amorphous Al2O3 on Ga2AsP by dielectric-dependent PBE0 (remark: a learned potential made the glass; this method failed its lab check) -> calculated electronic band gap of the insulating layer 7.250 eV
interface of β-Al1.25In0.5Ga0.25O3 with β-Al0.25Ga1.75O3, strained to β-Al1.25In0.5Ga0.25O3 (010) by a dielectric-dependent hybrid + spin-orbit coupling -> conduction band lineup (β-Al0.25Ga1.75O3 measured from β-Al1.25In0.5Ga0.25O3) -0.205 eV, calculated bandgap of β-Al1.25In0.5Ga0.25O3 5.591 eV, calculated bandgap of β-Al0.25Ga1.75O3 5.199 eV
hexagonal MoN(10-10) grown on half-Heusler NbFeSb(100) by r²SCAN+rVV10 (remark: this method failed a lab check: work of separation) -> W_sep 3.00 J/m2
interface between MoIr3 and GaN(10-10) by r²SCAN with HSE06 band edges (remark: this method failed its lab check) -> Schottky barrier Φn 1.35 eV, Schottky barrier Φp 1.80 eV
Hf3Si2 on Si(111), with segregated Se by r²SCAN with HSE06 band edges (remark: this method failed its lab check) -> Schottky barrier Φn 0.36 eV, Schottky barrier Φp 0.75 eV
fcc Cu(110) grown on half-Heusler LiAlGe(110) by r²SCAN+rVV10 (remark: this method failed a lab check: work of separation) -> W_sep 2.41 J/m2
body-centered cubic V(100) grown on orthorhombic In4Se3(010) by r²SCAN+rVV10 -> smallest cross-interface atomic separation 2.42 Å, interfacial dipole shift -0.26 eV
AlSb/InAs on Al0.875Ga0.125Sb(001) by HSE06 + spin-orbit coupling -> conduction band lineup (InAs measured from AlSb) -1.463 eV, valence band lineup (AlSb measured from InAs) 0.117 eV, calculated bandgap of AlSb 1.533 eV, calculated bandgap of InAs 0.187 eV [experiment: the interface of AlSb with InAs: conduction band offset = 1.35 eV (AlSb's edge is the higher, 300 K), valence band offset = 0.18 eV (AlSb's edge is the higher, (001) face)]
Pd(001)/ZnAl2O4(001) stack by r²SCAN+rVV10 -> separation between the metal and substrate slabs 2.28 Å
hexagonal Mg(10-10) grown on monoclinic CuAl(10-1) by r²SCAN+rVV10 -> W_sep 1.79 J/m2, smallest cross-interface atomic separation 2.53 Å, ΔΦ (Mg relative to CuAl) -0.83 eV
Nb(110) on SrO-ended SrTiO3(001) (cubic perovskite structure) by r²SCAN+rVV10 with HSE06 band edges -> Schottky barrier Φn 0.07 eV
interface between Sc5Si3 and AlN(000-1) by DFT-r2SCAN -> specific interfacial energy 1.59 J/m2
CuPd(110) on Hf-ended SrHfO3(101) (orthorhombic perovskite structure) by r²SCAN+rVV10 -> separation between the metal and substrate slabs 2.07 Å
interface of β-Al0.5In0.25Ga1.25O3 with β-Al0.75Ga1.25O3, strained to β-Ga2O3 (−201) by a dielectric-dependent hybrid + spin-orbit coupling -> conduction band lineup (β-Al0.75Ga1.25O3 measured from β-Al0.5In0.25Ga1.25O3) 0.280 eV, calculated bandgap of β-Al0.5In0.25Ga1.25O3 5.183 eV, calculated bandgap of β-Al0.75Ga1.25O3 5.731 eV
monoclinic HfSe3(001) grown on perovskite KTaO3(100) by r²SCAN+rVV10 -> W_sep 0.23 J/m2, smallest cross-interface atomic separation 3.26 Å, interfacial dipole shift 0.35 eV
orthorhombic BeSiN2(010)/rhombohedral La2GeI2(0001) stack by r²SCAN+rVV10 with HSE06 band edges -> valence band lineup (BeSiN2 measured from La2GeI2) -2.47 eV, conduction band lineup (BeSiN2 measured from La2GeI2) 3.39 eV